Computed values

Within G0W0@ωB97X-D3(BJ)//ωB97X-D3(BJ), gaseous InCl3(thf) (name: trichloro(tetrahydrofuran)indium) (remark: not checked against measurements) is found to have a binding energy of occupied level 20 (counted from the highest, with levels of like energy grouped) of 25.4 eV, a binding energy of occupied level 21 (counted from the highest, with levels of like energy grouped) of 25.6 eV, a binding energy of occupied level 22 (counted from the highest, with levels of like energy grouped) of 25.8 eV, a binding energy of occupied level 23 (counted from the highest, with levels of like energy grouped) of 26.3 eV and a binding energy of occupied level 24 (counted from the highest, with levels of like energy grouped) of 33.4 eV.